near-interface N vacancy with incorporated H in the Si3N4/Si(001) stack, depth in a-Si3N4 = 3.7 Å, relative to interface 1 | HISS (remark: one site in one model; one charge is only metastable; the passivant doesn't stay bonded at the defect; its depth differs with its charge; the same calculation in HSE06 missed its lab check) | defect level (+1/0) above EV of silicon: -0.34 eV
interstitial K in the Si4O5N2/Si(001) interface region, 0.3 Å into the Si from interface 2, bonded to 1 H + 2 N + 6 O at charge +1, bonded to 1 H + 2 N + 2 O + 2 Si at charge -1 | r2SCAN (remark: one site in one model; one charge is only metastable; includes a wider rearrangement of the stack; its depth differs with its charge; the same calculation in HSE06 missed its lab check) | defect level (+1/0) above EV of silicon: 2.85 eV | defect level (+1/-1) above EV of silicon: 1.85 eV
a Si vacancy near the interface of SiO2 on Si(111), 4.7 Å into the Si from interface 2, at a site bonded to 4 Si | r2SCAN (remark: one site in one model; the same calculation in HSE06 missed its lab check) | defect level (0/-1) above EV of silicon: 0.64 eV
near-interface N vacancy with incorporated F in the Si2N2O/Si(001) stack, in the silicon, 0.2 Å away from interface 1 | HSE06 (remark: one site in one model; one charge is only metastable; this method missed its lab check) | defect level (0/-1) above EV of silicon: 1.85 eV | defect level (0/-2) above EV of silicon: 1.70 eV | defect level (-1/-2) above EV of silicon: 1.55 eV
interstitial H near the interface of HfO2/SiO2 on Si(110), 1.8 Å into the amorphous SiO2 from interface 1, the upper (110) face of Si against SiO2, bonded to 1 O at charge +1, bonded to 1 Hf + 1 Si at charge -1 | HSE06 (remark: one site in one model; one charge is only metastable; the H stays a proton, with its electrons on the stack's own atoms; this method missed its lab check) | defect level (+1/0) above EV of silicon: 1.32 eV | trap level depth Ec − Et for the +1/0 transition, relative to Ec of silicon: -0.19 eV | E(+1/0) − EV, with EV of amorphous SiO2: 4.92 eV | Ec − E(+1/0), amorphous SiO2: 2.55 eV | E(+1/0) − EV, with EV of amorphous HfO2: 4.17 eV | Ec − E(+1/0), amorphous HfO2: 1.38 eV
H-decorated V_Si near the HfO2/Si(001) interface, 3.1 Å below the upper HfO2/Si(001) interface (interface 1), in the Si | HSE06 (remark: one site in one model; a metastable level; this method missed its lab check) | defect level (0/-1) above EV of silicon: 0.74 eV
interstitial H near the interface of ZrO2/SiO2 on Si(001), in amorphous ZrO2, 1.0 Å away from interface 3, the second interface between SiO2 and ZrO2, in charge state +1 bonded to 1 O, in charge state -1 to 2 Zr | r2SCAN (remark: one site in one model; one charge is only metastable; the H stays a proton, with its electrons on the stack's own atoms; not converged with the cell's size; its depth differs with its charge; the same calculation in HSE06 missed its lab check) | defect level (0/-1) above EV of silicon: -1.30 eV